First-principles data

Calculations on Rh on Zn's site in zinc-blende ZnS (F-43m) with DD-RSH-CAM yield a distance from the Rh atom to its nearest neighbour, S (charge -1) of 2.36 Å and a displacement of the Rh atom from the lattice site (charge -1) of 0.30 Å.
With r²SCAN+rVV10, we obtain for Rh incorporated on the Ge sublattice in Ge4Se3S (P-1, no. 2) (ordered alloy, Wyckoff 2i, site coordination 1 S + 2 Se, d_avg = 2.53 Å) a distance from the Rh atom to its nearest neighbour, S (charge +1) of 2.42 Å, a displacement of the Rh atom from the lattice site (charge +1) of 0.94 Å, a distance from the Rh atom to its nearest neighbour, S (charge 0) of 2.47 Å, a displacement of the Rh atom from the lattice site (charge 0) of 0.91 Å, a distance from the Rh atom to its nearest neighbour, Ge (charge -2) of 2.41 Å and a displacement of the Rh atom from the lattice site (charge -2) of 0.94 Å.